Simulation summary

Formula  Space group  System  Theory  Remark  Result
cubic cadmium sulfide  F4̄3m, no. 216  Au_Cd  DD-RSH-CAM  this method missed its lab check on levels  zero-phonon energy for electron capture at a centre of charge 0 1.46 eV; dFC (electron capture, initial charge state 0) 0.43 eV; average phonon energy for electron capture in charge state 0 27 meV; classical activation energy for non-radiative electron capture by a centre of charge 0 0.62 eV; PL peak position for radiative electron capture by the 0 charge state 1.03 eV; luminescence band width at room temperature for capture of an electron by the defect with charge 0 0.37 eV
MgZn₃Se₄  P4̄3m, no. 215  Pd_Mg, an ordered alloy  DD-RSH-CAM  -  no-phonon line energy for hole trapping by the defect in charge state -1 1.74 eV; lattice relaxation energy for hole capture by the -1 charge state 0.34 eV; average phonon energy for hole capture in charge state -1 21 meV; lower-bound Huang-Rhys factor for capture of a hole by the defect with charge -1 16.6; crossing-point barrier for nonradiative multiphonon hole capture by the center in charge state -1 1.40 eV; free-to-bound emission peak (radiative hole capture, initial q = -1) 1.39 eV
Al₄Sb₃As  P4̄3m, no. 215  Au_Al, an ordered alloy  r2SCAN+rVV10 with HSE06 band edges  -  zero-phonon energy for electron capture at a centre of charge 0 0.88 eV; dFC (electron capture, initial charge state 0) 0.12 eV; average phonon energy for electron capture in charge state 0 29 meV; lower limit of the Huang-Rhys parameter for electron capture at q = 0 4.3; classical activation energy for non-radiative electron capture by a centre of charge 0 1.15 eV; luminescence band width at room temperature for capture of an electron by the defect with charge 0 0.20 eV
hafnium silicate (HfSiO₄)  I4₁/amd, no. 141  Cuᵢ  HSE06 hybrid DFT  a lower state may be missing; the carriers may be the host's own; this method missed its lab check on levels  zero-phonon energy for electron capture at a centre of charge +2 5.10 eV; dFC (electron capture, initial charge state +2) 1.45 eV; average phonon energy for electron capture in charge state +2 70 meV; classical activation energy for non-radiative electron capture by a centre of charge +2 2.29 eV; PL peak position for radiative electron capture by the +2 charge state 3.65 eV; luminescence band width at room temperature for capture of an electron by the defect with charge +2 0.80 eV